With r2SCAN+SOC, we obtain for electrons in CuAu-ordered InGaP2 [P-4m2] an absolute Seebeck coefficient S(T = 300 K) at doping level N = 1e+18 cm⁻³ of -227 uV/K, an absolute Seebeck coefficient S(T = 300 K) at doping level N = 1e+19 cm⁻³ of -106 uV/K and an absolute Seebeck coefficient S(T = 300 K) at doping level N = 1e+20 cm⁻³ of -59 uV/K.
With HSE06+SOC, we obtain for p-type transport in tetragonal CsN₃ [No. 140] an absolute Seebeck coefficient S(T = 300 K) at doping level N = 1e+18 cm⁻³ of 789 uV/K, an absolute Seebeck coefficient S(T = 300 K) at doping level N = 1e+19 cm⁻³ of 591 uV/K, an absolute Seebeck coefficient S(T = 300 K) at doping level N = 1e+20 cm⁻³ of 395 uV/K and an absolute Seebeck coefficient S(T = 300 K) at doping level N = 1e+21 cm⁻³ of 209 uV/K.
With r2SCAN+SOC, we obtain for p-type transport in hexagonal YbMgGa₄ [No. 187] (remark: The undoped crystal's own electrons and holes change the coefficient by 10 μV/K or more up to 10²¹ per cm³ at 300 K, up to 10²¹ at 600 K and up to 10²¹ at 900 K, and the second set's often at heavier doping and lower temperature too. Those values, of which some even have their sign reversed, hang on the overlap, and on giving electrons and holes the same relaxation time. r2SCAN can close a real gap. HSE06 gives these bands no gap) an absolute Seebeck coefficient S(T = 300 K) at doping level N = 1e+18 cm⁻³ of -32 uV/K, an absolute Seebeck coefficient S(T = 300 K) at doping level N = 1e+19 cm⁻³ of -32 uV/K, an absolute Seebeck coefficient S(T = 300 K) at doping level N = 1e+20 cm⁻³ of -33 uV/K and an absolute Seebeck coefficient S(T = 300 K) at doping level N = 1e+21 cm⁻³ of -35 uV/K.
With HSE06+SOC, we obtain for conduction electrons in monoclinic InSe an absolute Seebeck coefficient S(T = 300 K) at doping level N = 1e+18 cm⁻³ of -412 uV/K, an absolute Seebeck coefficient S(T = 300 K) at doping level N = 1e+19 cm⁻³ of -224 uV/K, an absolute Seebeck coefficient S(T = 300 K) at doping level N = 1e+20 cm⁻³ of -89 uV/K and an absolute Seebeck coefficient S(T = 300 K) at doping level N = 1e+21 cm⁻³ of -49 uV/K.
Calculations on electrons in MgZnSe2 [Pna21] with r2SCAN+SOC yield an absolute Seebeck coefficient S(T = 300 K) at doping level N = 1e+18 cm⁻³ of -277 uV/K, an absolute Seebeck coefficient S(T = 300 K) at doping level N = 1e+19 cm⁻³ of -109 uV/K and an absolute Seebeck coefficient S(T = 300 K) at doping level N = 1e+20 cm⁻³ of -28 uV/K.
With r2SCAN+SOC, we obtain for conduction electrons in orthorhombic BaAg₂SnS₄ [No. 23] (remark: The undoped crystal's own electrons and holes change the coefficient by 10 μV/K or more up to 10¹⁸ per cm³ at 900 K, and the second set's often at heavier doping and lower temperature too. Those values hang on the gap, and on giving electrons and holes the same relaxation time. r2SCAN usually makes a gap too narrow. HSE06 gives these bands a gap of 1.38 eV) an absolute Seebeck coefficient S(T = 300 K) at doping level N = 1e+18 cm⁻³ of -351 uV/K, an absolute Seebeck coefficient S(T = 300 K) at doping level N = 1e+19 cm⁻³ of -167 uV/K and an absolute Seebeck coefficient S(T = 300 K) at doping level N = 1e+20 cm⁻³ of -48 uV/K.
Calculations on p-type transport in hexagonal KAs₄O₆(N₃) [No. 191] with r2SCAN+SOC yield an absolute Seebeck coefficient S(T = 300 K) at doping level N = 1e+18 cm⁻³ of 696 uV/K, an absolute Seebeck coefficient S(T = 300 K) at doping level N = 1e+19 cm⁻³ of 497 uV/K, an absolute Seebeck coefficient S(T = 300 K) at doping level N = 1e+20 cm⁻³ of 301 uV/K and an absolute Seebeck coefficient S(T = 300 K) at doping level N = 1e+21 cm⁻³ of 114 uV/K.
With HSE06+SOC, we obtain for holes in CuAuS4 [P2/c] an absolute Seebeck coefficient S(T = 300 K) at doping level N = 1e+18 cm⁻³ of 474 uV/K, an absolute Seebeck coefficient S(T = 300 K) at doping level N = 1e+19 cm⁻³ of 282 uV/K, an absolute Seebeck coefficient S(T = 300 K) at doping level N = 1e+20 cm⁻³ of 125 uV/K and an absolute Seebeck coefficient S(T = 300 K) at doping level N = 1e+21 cm⁻³ of 41 uV/K.